Crystal; Symmetry; System; Theory; Remark; Result
aqueous cleavage of the Si-H bond in SiH₂(SiH₃)-H (Si cluster model) by HF with H₃O⁺; -; 1 M pre-complexed etchant, +3 explicit H2O, direct reaction, no adduct formed; r2SCAN-D4/SMD//B3LYP-D4; "this method missed its lab check; the change with temperature is unreliable"; log10 of the pseudo-first-order Eyring rate constant per bond in s⁻¹ at 80 °C and 1 mol/L preassociated etchant -1.6
isolated Sb adatom on Zr(0001); -; -; r2SCAN+rVV10; "not checked against measurements; the slab's magnetism may be an artefact"; ΔE_ads from the free atom (negative = exothermic) -4.632 eV
hexagonal La2O3; P-3m1; Au migration by the interstitial mechanism, path: the lowest for long-range travel within one plane, charge +1; PBEsol; "a rival form or path lies close; not checked against measurements"; "lowest principal component of the activation elastic dipole tensor, transition state minus the orientation average of the ground state (positive if the crystal expands) -5.9 eV; intermediate principal value of the saddle-point elastic dipole tensor relative to the orientation-averaged ground state (positive = expansive) -4.4 eV; highest principal value of the activation elastic dipole tensor (saddle point minus orientation-averaged ground state, positive for expansion) -0.8 eV"
amorphous ZrO2 on amorphous SiO2; -; "O atom (bonded to 3 Zr at 1.96 to 2.18 Å; 3.3 Å from the defect's centre; 1.6 Å into the amorphous ZrO2 from the interface) at an O vacancy (charge +2; 2.8 Å into the amorphous ZrO2 from the interface) in a stack"; r2SCAN ΔSCF on HSE06 geometries; "atoms' shifts narrowly missed their lab check; one small model of the interface; includes a wider rearrangement of the stack; atoms move off their sites"; oxygen 1s binding energy minus its average over the interior of the amorphous ZrO₂ lacking the defect 0.56 eV
self-trapped holes (a peroxide at charge +2) in amorphous InGaZnO4 of low density (5.53 g/cm³); -; atoms within a few Å of an O site at the top of the valence band, original bond lengths to Ga of 1.95 Å and to Zn of 1.97, 2.04 and 2.08 Å, E_F at E_C, against the perfect film; r²SCAN; "a learned potential made the glass; not checked against measurements, and a related check on crystals missed; a single hole may be bound too weakly; one site in one model; includes a lasting rearrangement of the glass; a lower form of another sort isn't counted; the holes would rather be in the valence band"; formation energy in charge state +1 1.65 eV
(011̄2)-oriented InF₃ surface; -; ligand transfer F* + SiCl(CH3)3 → Cl* + SiF(CH3)3, which hands Cl to a top In atom (originally bonded to 6 F), in-plane supercell area: 1.17 nm2; r2SCAN+rVV10; "this method missed its lab check on barriers; a more strongly bound state lies off this path"; maximum energy climb along the path through desorption, from any state to a later one 0.58 eV
Al₃V; No. 139; O–vacancy defect pair (Oᵢ–Va(Al)), Al vacancy at Wyckoff 2b, D0_22 structure; PBEsol + defect scattering theory; "not checked against measurements; only the initial slope, as a whole at.% may add far less; it's magnetic in only some functionals"; isotropic average of the dilute-limit defect resistivity per at.% 362 μΩ cm per at.%
regular Si atom (as a self-trapping site) near the interface of amorphous HfO2 on amorphous SiO2; -; at a depth of 2.2 Å in amorphous SiO₂ from interface 1, 4-fold coordinated by O; HSE06; one site in one model; total spin magnetic moment (q = -2) 0.00 μ_B
C DB backed by three Si atoms near the interface of SiO₂ with the polar faces of 4H-SiC, interface model 3; -; 0.8 Å into the 4H-SiC from interface 2, the C face, (000-1), of 4H-SiC against SiO2, total charge +1, reaction: C-H + H in a bond of the channel → bare C + H2; r²SCAN; "one path at one site in one model; the bonds that change differ from those named; more than one step, with one saddle converged; a lower spin state wasn't relaxed; the same calculation in HSE06 missed its lab check"; forward activation energy 2.21 eV
an extra Rh atom in amorphous Ga2O3; -; charge +2, mean over cells; r²SCAN; a learned potential made the glass; "Bader charge of Rh at the start of migration 0.96 e; net spin moment at the initial site of the migration path 1 μ_B; nearest-neighbor distance of Rh in the initial state of migration 1.94 angstrom; E_strain of the glass (initial state of migration) 2.88 eV"
lone Sn adatom on Cl/Si(111) with every first-layer Si atom bearing one Cl; -; -; rev-vdW-DF2; "the same calculation in r2SCAN+rVV10 missed its lab check on metal adatoms; the adatom is metastable, as it's lower once it enters or rearranges the surface"; ΔE_ads from the free atom (negative = exothermic) -1.124 eV
zinc-blende SiGe; F-43m; Mn on Si's site, an ordered alloy, charge -1, spin 2, about Cs symmetry, nucleus: Ge with 3 Si at 2.37 to 2.39 Å and 1 Mn at 2.52 Å, 2.52 Å from the atom with the most spin; r2SCAN on HSE06 geometries; may be spin-contaminated; Voronoi atomic spin population ρ -0.165 electrons
the second intermediate in the aqueous cleavage of the Si-N bond of SiF3-N(SiH3)2 (a cluster model of silicon nitride) by acid hydrolysis with H3O⁺; -; "6 further explicit waters, etchant at 1 mol/L, associative path; at this point: adduct"; B3LYP-D4/C-PCM; -; "interatomic distance r(Si-N) for the bond to the departing group 1.735 angstrom; d(Si–O) of the new bond 1.677 angstrom; angle between the newly bound group and the leaving group at the reaction center 124 deg"
NTi; No. 225; K diffusion via vacancies, replacing titanium, with a titanium-site vacancy as its partner; optB86b-vdW on r2SCAN geometries; not checked against measurements; impurity–vacancy binding energy (positive if attractive) 0.01 eV
amorphous oxide of In and Zn in the atomic ratio 1:1; -; O atom (bonded to 1 In and 2 Zn at 1.97 to 2.11 Å), no defects, quench #7; LAK on r2SCAN geometries; "such values missed their lab check; a learned potential made the glass; the sign means little, as η is near 1"; ¹⁷O quadrupolar coupling constant C_Q -3.41 MHz
AbC AbC stacking configuration of the parallel CdCl₂-on-SnSe₂ bilayer; -; stacking sequence read from the bottom up, capital letters denote anions, lattice-matched by strain; HSE06-D3(BJ) on r2SCAN+rVV10 geometries; not checked against measurements; electrostatic potential of the top vacuum region relative to the bottom one 69.8 mV